* a single Ru adatom on bare WC(0001), ending in W, unreacted with the surface: PBEsol (remark: the same calculation in r2SCAN+rVV10 missed its lab check) single-atom adsorption strength relative to the gas-phase atom (higher = more strongly bound) 7.02 eV
* isolated Ir adatom on O-covered Mo(110) (0.5 ML O in threefold hollows, 2×1 structure), reactive adsorption included: PBEsol (remark: the same calculation in r2SCAN+rVV10 missed its lab check; it reacts with the surface, and a lower structure may well be missing) single-atom adsorption strength relative to the gas-phase atom (higher = more strongly bound) 6.63 eV